Simulation summary

At the RPBE on rescaled r²SCAN geometries level, Br bound to the Al vacancy in trigonal Ni<sub>2</sub>Al<sub>3</sub> (P-3m1) (energetically most favorable Al site) (remark: not checked against measurements; the lowest interstitial has a host atom off its site, which may take a high barrier to reach; includes the vacancy's move to another kind of site) shows a common logarithm of the vacancy content per matrix atom that puts half of the Br in Br–vacancy complexes at 100 °C of -39.3, a common logarithm of the vacancy content per matrix atom that puts half of the Br in Br–vacancy complexes at 400 °C of -22.0 and a common logarithm of the vacancy content per matrix atom that puts half of the Br in Br–vacancy complexes at 800 °C of -13.9.
According to r²SCAN+rVV10 on rescaled r²SCAN geometries, Br trapped at a vacancy of Ru in RuSi (Pm-3m) (remark: not checked against measurements; the small cell strains the interstitial, raising its energy) has a common logarithm of the vacancy content per matrix atom that puts half of the Br in Br–vacancy complexes at 100 °C of -70.6, a common logarithm of the vacancy content per matrix atom that puts half of the Br in Br–vacancy complexes at 400 °C of -39.6 and a common logarithm of the vacancy content per matrix atom that puts half of the Br in Br–vacancy complexes at 800 °C of -25.0.